First-principles data

Ag6STeI2 (space group C2), uniaxially strained by -2.25% along [001]
functional: PBE0@PBE
theoretical lowest direct bandgap: 2.066 eV

PbNbS2 (space group P6_3/mmc)
functional: PBE
polycrystalline shear modulus in the Voigt-Reuss-Hill approximation: 26.42 GPa
isotropic Young's modulus in the Voigt–Reuss–Hill (VRH) scheme: 70.55 GPa
C11: 144.9 GPa
C12: 47.61 GPa
C13: 21.56 GPa
C33: 170.2 GPa

RhCu3 (space group Cmme), at 6 GPa
functional: PBEsol
V/N: 12.0 Å3/atom

Pb2TiSnO6 (space group P4mm), +2% uniaxial strain along [110]
functional: PBEsol0
theoretical band gap E_g: 2.96 eV

CuAgCl2 (space group R-3m)
functional: PBE
formation energy from the elements: -0.33 eV per atom

Ni6Pd2Ge7Si (space group Pm), +0.5% biaxial strain parallel to (001)
functional: rSCAN
density of states within about 0.4 eV of the Fermi energy: 0.291 states/eV per atom

W3MoSSe7 (space group P3m1), +1% biaxial strain in the (0001) plane
functional: GFN1-xTB (tight binding)
CBM effective mass: 0.69 m₀

In2Ag2PF (space group P4mm), P = 10 GPa
functional: LDA
V/N: 16.4 Å3/atom